Within PBE0-D3(BJ)//ωB97X-D3(BJ), gaseous Cr(C2H4)(CO)4⁺ (quartet, cation of: tetracarbonyl(ethylene)chromium) (remark: a ground state's spin is unsure) is found to have a doublet-state electronic energy with respect to the quartet state of 0.01 eV.